Simulation summary

At the PBEsol on HSE06 geometries level, the Ni_B defect in zinc-blende boron nitride (charge -1, spin 1, about Cs symmetry, nucleus: B with 4 N at 1.49 to 1.59 Å, 2.56 Å from the atom with the most spin) shows a ¹¹B Fermi contact term A_iso of 3.44 MHz, a ¹¹B anisotropic hyperfine constant b (A∥ = a + 2b) of 1.15 MHz, a ¹¹B quadrupolar coupling constant CQ of -0.62 MHz and a Voronoi atomic spin population ρ of 0.007 electrons.